Computed values

wurtzite AlN (space group P63mc), Ca on Al's site next to Hf on Al's site, charge -1, spin 1/2, about C1 symmetry, nucleus: Al with 4 N at 1.84 to 1.93 Å, 3.07 Å from the atom with the most spin
functional: HSE
e²qQ/h of ²⁷Al: -3.88 MHz
ηQ: 0.89
N↑ − N↓ in the atom's Voronoi cell: 0.117 electrons
p-orbital spin population in the atom's PAW sphere: 0.011 electrons
integrated d spin density inside the atomic PAW sphere: 0.013 electrons